Li₂CaSn₄ (I4/mmm, No. 139) by DFT (r2SCAN) → formation energy -0.37 eV/atom
Ag₂SiTe₃ (Cmc2₁, No. 36) by r2SCAN+rVV10 → formation energy -0.06 eV/atom
La₂In₃Sn₃ (Pmmm, No. 47) by DFT (r2SCAN) → formation energy -0.60 eV/atom
Zr4GaC2 (P63/mmc) by DFT (r2SCAN) → formation energy -0.78 eV/atom
YCo₂Ge₂ (I4/mmm, No. 139), spin polarization neglected by DFT (r2SCAN) → formation energy -0.55 eV/atom
Cd2InBi5 (Cm) by r2SCAN+rVV10 → formation energy 0.08 eV/atom
FeNiSi (Pnma) by DFT (PBEsol) → formation energy -0.48 eV/atom
Hg2CdSeS2 (I-4m2) by r2SCAN+rVV10 → formation energy -0.40 eV/atom
FeAl₂O₄ spinel by DFT (r2SCAN) → formation energy -2.72 eV/atom [experimental value: formation enthalpy = -1975 kJ/mol (cubic)]
Gd(OH)S (Pnma, No. 62) by DFT (r2SCAN) → formation energy -2.19 eV/atom
Hg₂TeO₅ (Pna2₁, No. 33) by DFT (r2SCAN) → formation energy -0.76 eV/atom
Sr₂Cu₃Ge₅ (Ibam, No. 72) by DFT (r2SCAN) → formation energy -0.36 eV/atom
Ba₂Zn₂P₃ (C2/m, No. 12) by r2SCAN+rVV10 → formation energy -0.94 eV/atom
HfCoP (Pnma, No. 62) by DFT (r2SCAN) → formation energy -1.10 eV/atom
Ba₂GeTe₂S₂ (P2₁/m, No. 11) by r2SCAN+rVV10 → formation energy -1.53 eV/atom
LaCd3As3 (Ama2) by DFT (r2SCAN) → formation energy -0.69 eV/atom